DFT results

Within PBEsol+D3(BJ), substitutional Ge on the O site (GeO) (2-fold site) in Ba1 O9 Si4 (space group P6̄c2, #188) (1-in-18 replacement) (remark: doubtful: it includes the strain energy of another functional's geometry) is found to have a substitution energy of 8.51 eV.

Within HSE, the neutral Sc vacancy (VSc) (site 3 of 3) in As1 Sc5 Te5 (space group C2/m, #12) (33-atom host supercell, chemical potentials taken from the elemental phases) (remark: doubtful: it includes the strain energy of another functional's geometry) is found to have a formation energy of 1.55 eV.

Pt1 S4 Y5 (space group I4/mmm, #139) was studied in HSE, where its calculated band gap equals 0.00 eV.

Within HSE, a neutral H interstitial (Hᵢ) in Si (space group P222₁, #17) (72-site supercell) is found to have a largest shift of a host atom of 0.344 Å.

Cs3 F2 H4 K3 (space group C2, #5) was studied in GGA-PBEsol (remark: doubtful), where its electron effective mass equals 0.81 m_e.

the (101̄0) Au2 U1 surface (space group P6/mmm, #191) (16.6 Å slab) was studied in rVV10 (remark: not the ground state), where its calculated band gap equals 0.00 eV.

Within rMS-RPBEl, Sb substituting for Se (next to 1 Ta and 2 W) in a sheet of TaWS2Se2 (1 in 12) (remark: doubtful) is found to have a work function of 5.55 eV.

C7 Cr3 Ta4 (space group R3, #146) was studied in r2SCAN+rVV10, where its formation energy equals -0.43 eV/atom.

Ca1 P1 Rh1 (space group I4₁md, #109) was studied in r2SCAN+SOC, where its calculated band gap equals 0.00 eV.

The (100) surface of Hf2Zr2VN5 (space group C2/m) (13.7 Å film) was studied in HSE, where its magnetic moment equals 0.18 μB/atom.

Within r2SCAN+D3(BJ), substitutional N on the O site (NO) in a sheet of O3 Te1 (1-in-24 replacement) is found to have a substitution energy of 4.50 eV.

The (11-20) surface of Ru2PtNi (space group R3m) (8.0 Å film) was studied in GGA-PBEsol, where its density of states within about 0.2 eV of the Fermi level equals 1.467 states/eV per atom.